rev-vdW-DF2 gives HfSn4Se10 in P-3m1 (-0.5% biaxial strain in the (0001) plane) a calculated Eg (direct) of 0.740 eV.
GGA-PBEsol gives CuSr2O2I in No. 166 a G_VRH of 19.31 GPa, a modulus of elasticity (Hill average) of 51.30 GPa, an elastic stiffness coefficient c11 of 82.74 GPa, an elastic stiffness coefficient c12 of 40.10 GPa and an elastic stiffness coefficient c13 of 30.68 GPa.